Calculated properties

Within r2SCAN, BiZrF₇ (P2₁) is found to have a ΔEf of -3.4 eV per atom.
LuWN3 (Pmn21) (no spin) was studied in r2SCAN+rVV10, where its ΔEf equals -1.2 eV per atom.
Within r2SCAN, LiAl(CO3)2 (P-31c) is found to have a ΔEf of -2.1 eV per atom.
Within r2SCAN, UON (P4/nmm) is found to have a ΔEf of -2.6 eV per atom.
Within r2SCANh, BaTiO₃ (Cmcm) is found to have a ΔEf of -3.4 eV per atom. In experiments on BaTiO3 (P4mm), the formation enthalpy is -1659.8 kJ/mol (298 K).
NaBaInAs₂ (I4̄m2) was studied in r2SCAN+rVV10, where its ΔEf equals -0.8 eV per atom.
Within r2SCAN, WMo₂Si₆ (I4/mmm) is found to have a ΔEf of -0.4 eV per atom.
Rb2NaCoCl6 (Fm-3m) was studied in PBE, where its ΔEf equals -1.4 eV per atom.
Co₃TiO₅ (C2/m) was studied in r2SCAN+U, where its ΔEf equals -1.9 eV per atom.
PdSi₂S₅ (Amm2) was studied in optB86b-vdW, where its ΔEf equals -0.6 eV per atom.
HfTa₃VC₅ (Cm) was studied in r2SCAN, where its ΔEf equals -0.7 eV per atom.
NaHF(BF₄) (Cc) was studied in r2SCAN, where its ΔEf equals -2.8 eV per atom.
Within r2SCAN, HfPdP (Pnma) is found to have a ΔEf of -1.0 eV per atom.
Within r2SCAN, EuHg2 (P6/mmm) is found to have a ΔEf of -0.6 eV per atom.
Ca₃CdS₄ (Pmmm) was studied in r2SCAN+rVV10, where its ΔEf equals -2.0 eV per atom.
ScTaO₄ (Pnc2) (without spin polarization) was studied in r2SCAN, where its ΔEf equals -3.5 eV per atom.
PbSb2O6-type SrSb₂O₆ (P3̄1m) was studied in r2SCAN+rVV10, where its ΔEf equals -2.1 eV per atom.
Be₄TeO₇ (F4̄3m) was studied in PBE, where its ΔEf equals -2.1 eV per atom.
AgAuSe₃ (P2₁/m) was studied in r2SCAN+rVV10, where its ΔEf equals 0.0 eV per atom.
LiBeSbO₃ (P1̄) was studied in r2SCAN, where its ΔEf equals -2.1 eV per atom.
LaVO₂N (Pna2₁) was studied in r2SCAN, where its ΔEf equals -2.6 eV per atom.
BaCd₂P₂ (I4/mmm) was studied in HSEsol, where its ΔEf equals -0.6 eV per atom.
UFeCoSi₂ (P4/nmm) was studied in r2SCAN, where its ΔEf equals -0.5 eV per atom.
Mn₃PtBe (I4mm) was studied in r2SCAN, where its ΔEf equals -0.3 eV per atom.